InGaSTe (Pmn21), (100) surface, 8.2 Å film by PBE → ionisation energy 5.38 eV
ZB InP, (110)-oriented surface, 12.4 Å film by PBE0@PBE → theoretical minimum vertical band gap 2.493 eV; vs experiment: bulk InP (sphalerite, F-43m): band gap 1.35 eV (at Γ)
Cd, (001) film, about 11 Å thick, with Zn for the outermost Cd by PBE → mean nearest-neighbour distance 2.955 angstrom, separation of the outermost nuclei along the surface normal 8.065 angstrom, minimum distance d$_{min}$ from a substitution site to any atom in the rest of the slab 2.906 angstrom
MgZnSSe (P3m1), (11-20) surface, 6.1 Å film by PBE → CBM depth below vacuum 3.38 eV
body-centered cubic Au by PBEsol → electronic density of states near the Fermi level (within about 0.4 eV) 0.278 states/eV per atom
InNbSe2Te2 (No. 10) by r2SCAN (remark: doubtful: it includes the strain energy of another functional's geometry) → ΔH$_f$ -0.49 eV/atom
CoPtNi (I4mm) by r2SCAN → net spin moment 0.99 μ_B/atom
Al2PAs (Pm), neutral Al vacancy (site 2 of 6), 24-atom cell, from the pure elements by PET-OMat-S (machine-learned potential) (remark: doubtful: the cell, or its vacuum, may be too small for this result) → formation energy E$_f$ 3.21 eV